Computed values

Formula	Space group	System	Functional	Remark	Result	measured
NbTaK$_2$O$_6$	No. 160	+3% (0001) biaxial strain	hybrid DFT (HSE06)	-	theoretical E$_g$ 3.84 eV	unstrained KTa0.5Nb0.5O3 (alloy): band gap = 3.6 eV
GaLiO$_2$	No. 123	uniaxial strain ε = +0.8% along [001]	SevenNet-l3i5+D3(BJ) (machine-learned potential)	-	frequency of the lowest Γ-point optical mode (negative values denote imaginary frequencies) 117.9 cm-1	-
TiSiC$_2$	No. 156	+2% (0001) biaxial strain	DFT (r2SCAN)	-	mean atomic volume 11.9 A^3/atom	-
Sn$_3$TiS$_7$Te	No. 160	-	hybrid DFT (HSE06)	-	theoretical E$_g$ 0.53 eV	-
PbCaF$_4$	No. 166	-	PET-MAD-S 1.6 (machine-learned potential)	-	mean atomic volume 15.5 A^3/atom	-
AlMn$_3$C	No. 221	at a pressure of 10 GPa	RPBE	-	mean atomic volume 10.7 A^3/atom	-
PtCo$_2$Fe	No. 8	-	EAM (force field)	-	mean atomic volume 11.8 A^3/atom	-
NaCl-type LaTe	-	+1.5% (110) biaxial strain	DFT-PBE	-	theoretical E$_g$ 0.00 eV	unstrained LaTe (NaCl type, Fm-3m): band gap = 0 eV (a metal, no gap)
Sr$_3$PCl$_3$	No. 221	-	GW (G₀W₀@PBE)	-	theoretical direct gap E$_g$,dir 2.842 eV	-
NiFeTe$_2$	No. 164	-3% (10$\bar{1}$0) biaxial strain	DFT-PBEsol	-	near-Fermi-level density of states (DOS, window half-width ≈ 0.2 eV) 0.902 states/eV per atom; average band velocity magnitude at E$_F$ 3.167 10⁵ m/s; strain energy 22.01 meV atom⁻¹; ⟨σ$_∥$⟩ (tension positive) -7.018 GPa	-
AlCNi$_3$	No. 221	at the lattice parameters of MgCNi$_3$	MACE-MPA-0 (machine-learned potential)	-	G$_{Hill}$ 61.65 GPa; Young's modulus (Voigt–Reuss–Hill average) 164.3 GPa; c$_{11}$ 292.2 GPa; c$_{12}$ 98.80 GPa; c$_{44}$ 45.24 GPa	-
GaV$_4$O$_8$	No. 216	-	SCAN	doubtful: it includes the strain energy of another functional's geometry	E$_{form}$ -2.43 eV per atom	-
Mg2CdCo3O6	R3	-	DFT-PBEsol	not the ground state	near-Fermi-level density of states (DOS, window half-width ≈ 0.4 eV) 0.494 states/eV per atom; DOS spin polarization near E$_F$ -89.91 %; maximum site-projected spin moment 2.335 μ_B	-
B2 AlRu	No. 221	uniaxial strain ε = +0.8% along [001]	PET-MAD-S 1.6 (machine-learned potential)	-	strain energy 0.597 meV atom⁻¹; axial stress under uniaxial loading (tensile positive) 1.778 GPa	-
HfTa3C4	Pm-3m	on the lattice of Ta3NbC4	AM05	-	near-Fermi-level density of states (DOS, window half-width ≈ 0.2 eV) 0.267 states/eV per atom	-
beta-BiI	-	uniaxial strain ε = +1% along [100]	r2SCAN+D3(BJ)	-	hole effective mass (harmonic mean over directions) 0.706 m0	-